First-principles data

We ran PBEsol on BaCa2Ti3O9 in Cmmm and found that its cell volume per atom is 11.8 A^3/atom. We ran WC on Mn6FeNi7 in P4/mmm and found that its total magnetic moment per atom is 2.13 μ_B/atom. When Sr2ZrTiO6 in P4/mmm is calculated with LAK, the calculated minimum direct band gap is 2.729 eV. When CsNaF<sub>2</sub> in R-3m (+0.5% isotropic strain within the (0001) plane) is calculated with PET-OMAD-S+D3(BJ) (machine-learned potential), the cell volume per atom is 18.0 A^3/atom. In the lab, unstrained SiO2 (quartz, P3121) shows a static permittivity of 4.6 (298 K, at 1 MHz). When α-quartz silica (+1% isotropic strain within the (0001) plane) is calculated with PBE, the static dielectric constant is 4.6. We ran MACE-MPA-0 (machine-learned potential) on Co<sub>3</sub>Pt<sub>2</sub>Ni<sub>3</sub> in P4mm and found that its second-order elastic constant C<sub>44</sub> is 134.3 GPa. When rocksalt lanthanum monoselenide in Fm-3m (at a pressure of 6 GPa) is calculated with rev-vdW-DF2, the near-Fermi-level density of states (DOS, window half-width ≈ 0.2 eV) is 0.492 states/eV per atom and the average band velocity magnitude at E<sub>F</sub> is 8.516 10⁵ m/s. When YAlGe in Cmcm is calculated with PBEsol, the ΔE<sub>f</sub> is -0.73 eV per atom.